DFT results

In₂O₃ (amorphous), In atom (with a share of the trapped electrons; neighbours O at 2.10, 2.11, 2.21 and 2.32 Å; nearest metal In at 2.96 Å; 1.51 Å from the defect) at an O vacancy (charge 0; the missing O was bonded to 3 In; nearest metals In at 1.5 Å, In at 2.0 Å, In at 2.3 Å, In at 3.4 Å and In at 3.6 Å) | HSE06 ΔSCF on r²SCAN geometries (remark: not checked against measurements; a learned potential made the glass; it may ionize in a larger cell) | core-level In 3d binding-energy shift (relative to its element's mean in the defect-free film) -0.59 eV
a-InGaZnO (In:Ga:Zn = 2:1:3), In atom (with a share of the trapped electrons; neighbours O at 2.15, 2.31, 2.35 and 2.40 Å; nearest metal Zn at 2.76 Å; 4.5 Å from the defect) at interstitial H (charge -1; as a hydroxyl; nearest metals Zn at 2.4 Å, Zn at 2.6 Å, In at 2.7 Å, In at 2.7 Å and Zn at 2.8 Å) | HSE06 ΔSCF on r²SCAN geometries (remark: not checked against measurements; a learned potential made the glass; it may ionize in a larger cell; metals trap two of the electrons, and in HSE06 such forms are almost never as stable as charge +1; includes a lasting rearrangement of the glass; without the cell's charged background, about 0.2 eV higher per unit of positive charge) | core-level In 3d binding-energy shift (relative to its element's mean in the defect-free film) -0.71 eV
InGaZnO₄ (P2/m, monoclinic), Ga and Zn ordered in rows, atom: In with 6 O at 2.17 to 2.23 Å | r²SCAN ΔSCF (remark: such values missed their lab check) | core-level In 3d binding-energy shift (relative to the mean over In's sites in the perfect crystal) -0.03 eV
a-InGaZnO (In:Ga:Zn = 10:1:1), In atom (with a share of the trapped electrons; neighbours O at 2.16, 2.18 and 2.22 Å; nearest metal In at 2.90 Å; 2.62 Å from the defect) at interstitial H (charge -1; as a hydroxyl; nearest metals In at 2.4 Å, In at 2.5 Å, In at 2.5 Å, In at 2.6 Å and In at 3.1 Å) | r²SCAN ΔSCF (remark: not checked against measurements; a learned potential made the glass; it may ionize in a larger cell; metals trap two of the electrons, and in HSE06 such forms are almost never as stable as charge +1; includes a lasting rearrangement of the glass; without the cell's charged background, about 0.2 eV higher per unit of positive charge) | core-level In 3d binding-energy shift (relative to its element's mean in the defect-free film) -0.43 eV
amorphous In-Ga-Zn oxide (In:Ga:Zn = 4:1:1), In atom (neighbours O at 2.08, 2.12, 2.18, 2.20, 2.23 and 2.37 Å; nearest metal Zn at 3.15 Å; 2.9 Å from the defect) at interstitial H (charge +1; as a hydroxyl; nearest metals In at 2.4 Å, In at 2.8 Å, In at 2.8 Å, In at 2.9 Å and Ga at 3.0 Å) | HSE06 ΔSCF on r²SCAN geometries (remark: not checked against measurements; a learned potential made the glass; without the cell's charged background, about 0.2 eV higher per unit of positive charge) | core-level In 3d binding-energy shift (relative to its element's mean in the defect-free film) -0.17 eV
a-InGaZnO (In:Ga:Zn = 2:2:1), In atom (neighbours O at 2.07, 2.15, 2.15, 2.27, 2.29 and 2.31 Å; nearest metal Zn at 3.17 Å), pristine, quenched model 5 | HSE06 ΔSCF on r²SCAN geometries (remark: not checked against measurements; a learned potential made the glass) | core-level In 3d binding-energy shift (relative to its element's mean in the defect-free film) -0.24 eV
a-InGaZnO (In:Ga:Zn = 2:1:1), In atom (with a share of the trapped electrons; neighbours O at 2.07, 2.11 and 2.20 Å; nearest metal Zn at 2.63 Å; 4.41 Å from the defect) at interstitial H (charge -1; as a hydroxyl; nearest metals In at 2.5 Å, Zn at 2.6 Å, Ga at 2.6 Å, In at 2.6 Å and In at 3.0 Å) | LAK ΔSCF on r²SCAN geometries (remark: not checked against measurements; a learned potential made the glass; it may ionize in a larger cell; metals trap two of the electrons, and in HSE06 such forms are almost never as stable as charge +1; includes a lasting rearrangement of the glass; without the cell's charged background, about 0.2 eV higher per unit of positive charge) | core-level In 3d binding-energy shift (relative to its element's mean in the defect-free film) -0.95 eV
zinc-blende InP (F-43m), Ga on P's site, charge -2, atom: In with 1 Ga at 2.50 Å and 3 P at 2.60 Å, 2.5 Å from the defect | HSE06 ΔSCF on r²SCAN geometries (remark: such values missed their lab check, which had only other elements; one k-point can split like atoms by about 0.3 eV) | core-level In 3d binding-energy shift (relative to the perfect crystal) -1.20 eV
a-InGaZnO (In:Ga:Zn = 3:1:1), In atom (neighbours O at 2.09, 2.14, 2.20 and 2.24 Å; H at 1.82 Å; nearest metal Ga at 3.17 Å; 1.82 Å from the defect) at an O vacancy holding two H (charge +2; as one H on metal and a hydroxyl; the missing O was bonded to 3 In; nearest metals In at 1.8 Å, In at 2.5 Å, In at 2.7 Å, Zn at 3.3 Å and In at 3.5 Å) | LAK ΔSCF on r²SCAN geometries (remark: not checked against measurements; a learned potential made the glass; without the cell's charged background, about 0.2 eV higher per unit of positive charge) | core-level In 3d binding-energy shift (relative to its element's mean in the defect-free film) 0.16 eV
a-InGaZnO (In:Ga:Zn = 2:1:2), In atom (neighbours O at 2.10, 2.12, 2.20, 2.21, 2.24 and 2.35 Å; nearest metal In at 3.14 Å; 2.74 Å from the defect) at interstitial H (charge +1; as a hydroxyl; nearest metals In at 2.5 Å, Ga at 2.7 Å, In at 2.7 Å, In at 2.9 Å and Ga at 2.9 Å) | HSE06 ΔSCF on r²SCAN geometries (remark: not checked against measurements; a learned potential made the glass; without the cell's charged background, about 0.2 eV higher per unit of positive charge) | core-level In 3d binding-energy shift (relative to its element's mean in the defect-free film) 0.19 eV
amorphous ternary oxide containing indium and zinc in a mole ratio of 1 to 3, In atom (with a share of the trapped electrons; neighbours O at 2.12, 2.15 and 2.16 Å; nearest metal Zn at 3.12 Å; 3.01 Å from the defect) at interstitial H (charge -1; as a hydroxyl; nearest metals Zn at 2.6 Å, In at 2.7 Å, In at 2.8 Å, Zn at 2.9 Å and Zn at 2.9 Å) | r²SCAN ΔSCF (remark: not checked against measurements; a learned potential made the glass; it may ionize in a larger cell; metals trap two of the electrons, and in HSE06 such forms are almost never as stable as charge +1; without the cell's charged background, about 0.2 eV higher per unit of positive charge) | core-level In 3d binding-energy shift (relative to its element's mean in the defect-free film) -0.67 eV
amorphous In-Zn oxide (In:Zn = 2:1), In atom (neighbours O at 2.10, 2.14, 2.18, 2.30 and 2.50 Å; H at 1.83 Å; nearest metal In at 3.17 Å; 1.83 Å from the defect) at an O vacancy holding two H (charge +2; as one H on metal and a hydroxyl; the missing O was bonded to 4 In; nearest metals In at 2.1 Å, In at 2.2 Å, In at 2.7 Å, In at 3.1 Å and In at 3.5 Å) | HSE06 ΔSCF on r²SCAN geometries (remark: not checked against measurements; a learned potential made the glass; without the cell's charged background, about 0.2 eV higher per unit of positive charge) | core-level In 3d binding-energy shift (relative to its element's mean in the defect-free film) 0.02 eV
a-InGaZnO (In:Ga:Zn = 5:1:6), In atom (with a share of the trapped electrons; neighbours O at 2.09, 2.12, 2.19 and 2.25 Å; nearest metal Zn at 3.02 Å; 2.27 Å from the defect) at an O vacancy (charge 0; the missing O was bonded to 2 In and 2 Zn; nearest metals Zn at 2.1 Å, In at 2.3 Å, Zn at 2.3 Å, In at 2.5 Å and Zn at 2.9 Å) | LAK ΔSCF on r²SCAN geometries (remark: not checked against measurements; a learned potential made the glass; it may ionize in a larger cell) | core-level In 3d binding-energy shift (relative to its element's mean in the defect-free film) -0.74 eV